DFT results

PBEsol ΔSCF on r2SCAN+rVV10 geometries predicts that an N atom (in C12H33HfN4; bonded to H, 2 C and Hf; donating an H bond to O) of reacted Hf(NEtMe)4 (turned into C12H33HfN4 (with H from the slab, on O)) on non-crystalline SiO2 carrying 4.1 OH per nm² of surface (adsorption density 0.69 nm⁻²) (remark: not checked against measurements; one small patch, and a learned potential made the glass; the surface is metastable, as it has a lower form; other products may be lower) has a core-level N 1s binding-energy shift (relative to N bonded to 2 C and Hf in gaseous Hf(NEtMe)4) of 1.77 eV. r2SCAN on r2SCAN+rVV10 geometries predicts that a surface Ni atom (bonded to 4 Si, and to S of the adsorbate; 0.1 Å above the adsorbate-free surface's top heavy atom) beside reacted SOCl2 (split into OS (on Ni and Si) and 2 × Cl (on Si)) on bare NiSi(010), in the setting Pnma, whose b is the shortest axis (coverage 0.89 per nm²) (remark: the thin slab distorts; the surface is metastable, as it has a lower form; other products may be lower) has a Bader charge of Ni (ground state) of -0.31 e and a Bader charge of Ni (with the core hole, counting its charge) of 0.03 e. PBEsol on HSE06 geometries gives N on O's site in rutile SnO2 (space group P42/mnm) (charge 0, spin 1/2, about C2v symmetry, nucleus: Sn with 6 O at 2.04 to 2.07 Å, 4.7 Å from the atom with the most spin) (remark: the isotropic part lacks core polarization) an isotropic ¹¹⁹Sn hyperfine coupling a of 33.8 MHz and an axial ¹¹⁹Sn hyperfine coupling b (A∥ = a + 2b) of 0.61 MHz. ωB97X-D3(BJ) predicts that gaseous TiCl3(OSiH3)⁺ (doublet, cation of: trichloro(siloxo)titanium) (remark: the ion is at best metastable) has a zero-point energy of 0.927 eV. LAK on r2SCAN geometries gives an O atom (neighbours Zn at 1.88 Å (which has 4 O), Zn at 1.88 Å (3 O), In at 2.05 Å (5 O); 2.49 Å from the defect) at an O vacancy holding one H (charge +1; as H on metal; the missing O was bonded to 1 In, 1 Ga and 1 Zn; nearest metals Ga at 1.7 Å, Zn at 2.1 Å, In at 2.3 Å, Zn at 2.8 Å and Zn at 3.0 Å) in InGaZnO4 in the amorphous phase (remark: such values missed their lab check; a learned potential made the glass) a quadrupole coupling C_Q of ¹⁷O of 3.55 MHz and a field-gradient asymmetry η of 0.32. r2SCAN-D4//ωB97X-D3(BJ) predicts that vapor-phase HOCH2CH2OH splitting into neutral CH2CH2OH and OH fragments (parent molecule: ethylene glycol) (remark: not checked against measurements) has a bond dissociation energy at 0 K of 3.76 eV. LC-ωPBE-D3(BJ)/SMD//B3LYP-D4 predicts that the aqueous PO(OH)2-OSi(OH)3 + HF reaction (P–O cleavage, cluster model of phosphosilicate glass) (3 added explicit waters, c(etchant) = 1 mol/L, along the associative path) (remark: this method missed its lab check) has a Gibbs energy of the reactant complex relative to the separated reactants (25 °C) of -4.9 kJ/mol, a Gibbs energy of the first transition state relative to the separated reactants (P-F forms and H transfer, 25 °C) of 79.7 kJ/mol, a Gibbs energy of the intermediate relative to the separated reactants (adduct, 25 °C) of 57.8 kJ/mol, a Gibbs energy of the second transition state relative to the separated reactants (P-O breaks and 2 H transfers, 25 °C) of 107.9 kJ/mol and a Gibbs energy of the product complex relative to the separated reactants (25 °C) of 7.8 kJ/mol. r2SCAN+rVV10 predicts that H2S on β-Si3N4(0001) with surface coverages of 6.0 OH/nm² and 6.0 NH/nm² (non-dissociative adsorption, θ = 0.67 nm⁻²) (remark: not checked against measurements; the surface is metastable, as it has a lower form) has an adsorption energy (negative if bound) of -0.33 eV. HSE06 on r2SCAN+rVV10 geometries predicts that ZrO2 with the monoclinic P21/c structure, Ca acceptors on 3.12% of the cation sublattice, O-site vacancies (1.56%) providing charge compensation (film constrained in plane to the (001) net of the polar phase, biaxially strained by -3%, own lowest-energy orientation, alloy modeled by one Zr31CaO63 SQS) (remark: not checked against measurements) has an energy relative to the polar Pca21 film of -39.4 meV per formula unit. rev-vdW-DF2//r2SCAN+rVV10 gives In(NMe2)3 adsorbed on hydroxylated bixbyite In2O3(111), with 3.4 bridging OH per nm² (coverage 0.56 per nm², reacted: InC6H19N3 (with H from the surface, on In and O)) (remark: not checked against measurements; counts from the monomer, though the vapour can be largely dimers; other products may be lower) a reactive adsorption energy from the gas (negative if exothermic) of -2.76 eV. HSE06 on r2SCAN geometries predicts that a Ga atom (bonded to 5 O at 1.87 to 2.26 Å) in amorphous indium-gallium oxide (3:1 In:Ga) (quenched, defect-free, sample ID 1) (remark: such values missed their lab check; a learned potential made the glass) has a quadrupole coupling C_Q of ⁷¹Ga of -7.5 MHz. HSE06 on r2SCAN+rVV10 geometries gives wurtzite AlN co-doped with B (8.33% of cation sites) and Lu (8.33% of cation sites) (zero pressure, single Al40B4Lu4N48 SQS realization, lowest switching path found with all atoms free to move independently, 48 f.u.) (remark: not checked against measurements) a switching barrier of 73.2 meV per formula unit.